Calculated properties

B7NP6 in I-4m2, No. 119 by DFT-HSE06 => calculated Eg^dir 1.320 eV
Sc3RhGaAl2SnGe in Pm, No. 6 by PET-MAD-S 1.6 (machine-learned potential) => V/N 18 A^3/atom
InCuAl2O4 in P-6m2, No. 187, uniaxially strained by -2.25% along [11-20] by LDA (VWN) (remark: doubtful: the result may owe much to the strain of another method's geometry) => calculated Eg 0.0 eV
Ba2CoNiN2 in Pmmm, No. 47 by DFT-HSE06 => magnetic moment per atom 0.2 μB per atom
Ag2HgSiSSe3 in Cm, No. 8 by r2SCAN+D3(BJ) => orientationally averaged effective hole mass (harmonic average) 0.726 m_0
WTi4 in C2/m, No. 12 by EAM (force field) => lowest zone-centre optic mode frequency (negative when imaginary) 94.78 cm^-1
Ag2HfSO6 in R3 by DFT-r2SCAN => ΔHf -1.5 eV per atom
Cd2Mn2SSe3 in P1 by DFT-r2SCAN => magnetic moment per atom 0.0 μB per atom